Calculations on a magnesium atom occupying an indium lattice site in InCuSiS4 in I-4 with HSE06 (remark: further charges may be stable) yield a transition level above valence band (0/-1) of 0.41 eV and a transition level below conduction band (0/-1) of 2.30 eV.
With HSE06, we obtain for a molybdenum atom occupying a vanadium lattice site in wakefieldite (yttrium orthovanadate) (remark: further charges may be stable) a transition level above valence band (+1/0) of 3.92 eV and a transition level below conduction band (+1/0) of 0.65 eV.
With HSE06, we obtain for a vacant calcium site in CaZrS3O12 in R3c a transition level above valence band (-1/-2) of 1.69 eV and a transition level below conduction band (-1/-2) of 4.21 eV.
With r2SCAN with HSE06 band edges, we obtain for O vacancy in Dy(IO3)3 in P21/c (site 4e at 0.22 0.21 0.82) (remark: further charges may be stable; 4f levels left out) a transition level above valence band (+2/+1) of 1.65 eV, a transition level below conduction band (+2/+1) of 3.25 eV, a transition level above valence band (+1/0) of 2.07 eV and a transition level below conduction band (+1/0) of 2.83 eV.
Calculations on a vacant copper site in CuMgP in Pnma with HSE06 yield a transition level above valence band (0/-1) of 0.01 eV and a transition level below conduction band (0/-1) of 0.48 eV.
With DD-RSH-CAM, we obtain for a selenium-on-zinc antisite defect in hexagonal zinc(II) selenide a transition level above valence band (-1/-2) of 2.28 eV and a transition level below conduction band (-1/-2) of 0.83 eV.
Calculations on a silicon atom occupying an arsenic lattice site in sperrylite (platinum diarsenide) with r2SCAN with HSE06 band edges yield a transition level above valence band (0/-1) of 0.00 eV and a transition level below conduction band (0/-1) of 0.60 eV.
With r2SCAN with HSE06 band edges, we obtain for a native phosphorus interstitial in AgCaP in P-62m (remark: further charges may be stable) a transition level above valence band (0/-1) of 0.02 eV and a transition level below conduction band (0/-1) of 0.13 eV.